Simulation summary

MgAl2SiO6 (P-3m1), Au substituting for Mg, 1 in 4 by PBE+D3(BJ) → total spin moment per cell 1 Bohr magnetons, largest atomic spin magnetic moment 0.486 Bohr magnetons
bridgmanite (MgSiO3), neutral missing Si atom (v_Si), 40-atom supercell by DFT (PBEsol) → total spin moment per cell 4.001 Bohr magnetons, largest atomic spin magnetic moment 0.395 Bohr magnetons
Sr2HfSnO6 (C2/m, monoclinic), neutral missing Sr atom (v_Sr), 30-atom supercell by r2SCAN meta-GGA → total spin moment per cell 2 Bohr magnetons, largest atomic spin magnetic moment 0.188 Bohr magnetons
ordered Sn0.2Si0.8C (P3m1, trigonal), P substituting for C (P_C) (site 3 of 5), site fraction 1/15 by HSEsol (remark: doubtful) → total spin moment per cell 0.500 Bohr magnetons, largest atomic spin magnetic moment 0.014 Bohr magnetons
lonsdaleite (C) (P6_3/mmc, hexagonal), neutral H in an interstitial position (H_i), 72-atom supercell by SCC-DFTB (tight binding) → total spin moment per cell 1 Bohr magnetons, largest atomic spin magnetic moment 0.498 Bohr magnetons
tetragonal PbTiO3 (P4mm, tetragonal), In substituting for Pb (In_Pb), 25% In doping by DFT (PBEsol) → total spin moment per cell 0.968 Bohr magnetons, largest atomic spin magnetic moment 0.256 Bohr magnetons
Al2SbAs (P-4m2), neutral As vacancy, 32-atom cell by DFT (PBEsol) (remark: doubtful) → total spin moment per cell 0.223 Bohr magnetons, largest atomic spin magnetic moment 0.007 Bohr magnetons
Ga3Al3AsP5 (P1, triclinic), Pb substituting for Al (Pb_Al) (site 1 of 3), site fraction 1/9 by revTPSS → total spin moment per cell 1 Bohr magnetons, largest atomic spin magnetic moment 0.087 Bohr magnetons
rhodochrosite (MnCO3), Ga substituting for Mn (Ga_Mn), site fraction 1/8 by DFT (PBEsol) → total spin moment per cell 4 Bohr magnetons, largest atomic spin magnetic moment 4.455 Bohr magnetons
CaMgF4 (Cmmm, orthorhombic), Sb substituting for Mg (Sb_Mg), site fraction 1/4 by DFT (PBE) → total spin moment per cell 1 Bohr magnetons, largest atomic spin magnetic moment 0.164 Bohr magnetons
AlBN2 (P3m1, trigonal), Si substituting for B (Si_B) (site 1 of 4), 8.33% Si doping by DFT (PBEsol) (remark: doubtful) → total spin moment per cell 0.320 Bohr magnetons, largest atomic spin magnetic moment 0.008 Bohr magnetons
Cd2HgSTe2 (P3m1, trigonal), Bi substituting for Te (Bi_Te) (next to 1 Cd and 3 Hg), site fraction 1/8 by r2SCAN meta-GGA (remark: doubtful: the moment doesn't fit the electron count, so bands are partly filled on this k-mesh) → total spin moment per cell 0.555 Bohr magnetons, largest atomic spin magnetic moment 0.126 Bohr magnetons
CdZnW2O8 (P2), neutral Li interstitial, 24-atom cell by RPBE → total spin moment per cell 0.984 Bohr magnetons, largest atomic spin magnetic moment 0.241 Bohr magnetons
K3CO3F (R-3c), neutral F vacancy, 32-atom cell by PBEsol+D3 → total spin moment per cell 1 Bohr magnetons, largest atomic spin magnetic moment 0.144 Bohr magnetons
Na3BN2 (P21/c), neutral Na vacancy (4-fold site), 24-atom cell by DFT (PBE) → total spin moment per cell 1 Bohr magnetons, largest atomic spin magnetic moment 0.126 Bohr magnetons
WN2 (Fd-3m, cubic), Ge substituting for N (Ge_N), site fraction 1/16 by DFT (PBE) (remark: doubtful) → total spin moment per cell 0.245 Bohr magnetons, largest atomic spin magnetic moment 0.066 Bohr magnetons
Ba2YInTe5 (P2_1, monoclinic), Sb substituting for Te (Sb_Te) (next to 2 Y), site fraction 1/20 by r²SCAN+D3(BJ) → total spin moment per cell 1 Bohr magnetons, largest atomic spin magnetic moment 0.355 Bohr magnetons
ordered AlSe0.875S0.125 (Cm, monoclinic), Si substituting for Al (Si_Al) (site 8 of 8), site fraction 1/16 by DFT-LDA (remark: doubtful) → total spin moment per cell 0.076 Bohr magnetons, largest atomic spin magnetic moment 0.013 Bohr magnetons
In5GaS6, Ge substituting for In (Ge_In) (site 2 of 3) in a sheet, site fraction 1/15 by r2SCAN meta-GGA (remark: doubtful) → total spin moment per cell 0.500 Bohr magnetons, largest atomic spin magnetic moment 0.072 Bohr magnetons
AuBr (Fddd, orthorhombic), Te substituting for Br (Te_Br), +2% biaxial strain in the (110) plane, 1/16 doping by DFT (PBEsol) → total spin moment per cell 1 Bohr magnetons, largest atomic spin magnetic moment 0.366 Bohr magnetons
spinel ZnGa2O4, neutral missing Ga atom (v_Ga), 28-atom supercell by DFT (PBE) → total spin moment per cell 3 Bohr magnetons, largest atomic spin magnetic moment 0.394 Bohr magnetons
ordered Sn0.25Ge0.5625Si0.1875 (P3m1, trigonal), In substituting for Sn (In_Sn) (site 1 of 4), 25% In doping by DFT (PBEsol) (remark: doubtful) → total spin moment per cell 0.273 Bohr magnetons, largest atomic spin magnetic moment 0.042 Bohr magnetons
willemite-II Si3N4, In substituting for Si (In_Si), site fraction 1/12 by DFT (PBE) → total spin moment per cell 0.999 Bohr magnetons, largest atomic spin magnetic moment 0.081 Bohr magnetons
spinel MnRh2O4, neutral missing Rh atom (v_Rh), 28-atom supercell by r²SCANh (remark: doubtful) → total spin moment per cell 0.000 Bohr magnetons, largest atomic spin magnetic moment 4.416 Bohr magnetons
BeSO4 (I-4), neutral Be vacancy, 30-atom cell by PBEsol+D3 → total spin moment per cell 2 Bohr magnetons, largest atomic spin magnetic moment 0.317 Bohr magnetons
zinc-blende CdS, neutral missing Cd atom (v_Cd), 32-atom supercell by DFT (PBE) (remark: doubtful: the moment doesn't fit the electron count, so bands are partly filled on this k-mesh) → total spin moment per cell 0.885 Bohr magnetons, largest atomic spin magnetic moment 0.094 Bohr magnetons
ordered W0.5Mo0.5Se2 (P-6m2, hexagonal), neutral Se on the W site (Se_W), 24-atom supercell by vdW-DF-C09 → total spin moment per cell 0.068 Bohr magnetons, largest atomic spin magnetic moment 0.033 Bohr magnetons
Al3InN4 (P-43m), neutral N interstitial, 32-atom cell by DFT (PBE) → total spin moment per cell 1 Bohr magnetons, largest atomic spin magnetic moment 0.279 Bohr magnetons
antiperovskite Na3OCl, S substituting for Cl (S_Cl), site fraction 1/8 by r2SCAN meta-GGA → total spin moment per cell 0.998 Bohr magnetons, largest atomic spin magnetic moment 0.121 Bohr magnetons
TiSiC2 (P6_3mc, hexagonal), P substituting for C (P_C) (next to 1 Si and 3 Ti), site fraction 1/16 by DFT (PBE) (remark: doubtful) → total spin moment per cell 0.250 Bohr magnetons, largest atomic spin magnetic moment 0.025 Bohr magnetons
Mg5ZnO6 (C2/m, monoclinic), N substituting for O (N_O) (next to 5 Mg and 1 Zn), 8.33% N doping by DFT (PBE) → total spin moment per cell 0.999 Bohr magnetons
Th2N2Se (I4/mmm), neutral Th vacancy, 25-atom cell by r²SCAN+D3(BJ)-ATM (remark: doubtful: the moment doesn't fit the electron count, so bands are partly filled on this k-mesh) → total spin moment per cell 3.561 Bohr magnetons, largest atomic spin magnetic moment 0.530 Bohr magnetons